Calculated properties

We ran PBEsol on the (10-10) surface of MoCo2 [P63/mmc] (4.0 Å film) and found that its net moment is 0.37 μB/atom.

When a (11-20) slab of LaIrCoO6 [P312, No. 149] (10.1 Å thick) is calculated with r²SCAN+rVV10 (remark: doubtful: it includes the strain energy of another functional's geometry), the surface energy is 1.53 J/m2.

When K2Li3AgV2O8 [P-4, No. 81] is calculated with optB88-vdW (remark: doubtful), the hole mass (harmonic mean over directions) is 5.334 m_e.

When a (1 0 1) slab of LaCoSb2 [P4/nmm, No. 129] (4.0 Å thick) is calculated with HSE06 (remark: doubtful: it includes the strain energy of another functional's geometry), the surface energy is 0.78 J/m2.